PdIn (Pm-3m): theory against experiment

Lattice constant a. Calculations give 3.269 Å with PBE0, 3.305 Å with DFT-PBE, 3.39 Å with BLYP, 3.213 Å with HSE06+D3, 3.267 Å with DFT-r2SCAN, 3.33 Å with revPBE, 3.214 Å with DFT (LDA), 3.27 Å with DFT-HSE06, 3.335 Å with BEEF-vdW, 3.247 Å with DFT-PBEsol, 3.333 Å with rVV10, 3.252 Å with r2SCAN+rVV10, 3.26 Å with r2SCANh and 3.344 Å with LAK. In the lab it is 3.22 Å (CsCl type).

Melting point. Calculations give 1172 K with PET-MAD corrected by r2SCAN, by thermodynamic integration, 1198 K with PET-MAD, by thermodynamic integration, by a universal potential, 1159 K with DFT-r2SCAN, 1235 K with DFT-PBEsol and 1157 K with PET-MAD corrected by r2SCAN, by thermodynamic integration, by a potential corrected by DFT. Measurements give 1285 °C, or 1558 K (CsCl type).